Mg31Zn8GeO40 (space group P4/m, tetragonal); r2SCAN; mass per unit volume: 4.34 g cm⁻³; energy relative to competing phases: 55 meV/atom; atomisation energy per atom: 4.89 eV per atom
W2Mo2C3 (space group P63/mmc, hexagonal); r2SCAN; formation energy per atom: -0.07 eV per atom
RbSc3Zr2N6 (space group P-3m1, trigonal); r2SCAN; mass per unit volume: 5.16 g cm⁻³; energy relative to competing phases: 9 meV/atom; atomisation energy per atom: 6.24 eV per atom
Zr20Cd7Ga5N12 (space group P3m1, trigonal); r2SCAN; V/N: 16.2 A^3/atom
BeAl2SiN4 (space group Pc, monoclinic); r2SCAN; high-frequency dielectric constant ε_∞ (r2SCAN): 4.23
hafnium monosilicide (space group Cmcm, orthorhombic); r2SCAN; formation energy per atom: -0.85 eV per atom; vs experimental value: HfSi (Pnma): formation enthalpy = -34 kcal/mol (298 K, listed as formation energy)
Gd8Si4O19 (space group P1, triclinic), (100) slab; r2SCAN; surface energy σ: 0.86 J m⁻²
FeCr2S4 (space group C2/m); HSE06; theoretical smallest valence-to-conduction band separation at the same k-point: 1.93 eV